DFT results

Q: What does r2SCAN+rVV10 with HSE06 band edges give for F-43m CdTe(110) on P-43m Cu3TaTe4(110)?
A: The valence offset (film less substrate) is -0.402 eV and the conduction offset (film less substrate) is -0.743 eV.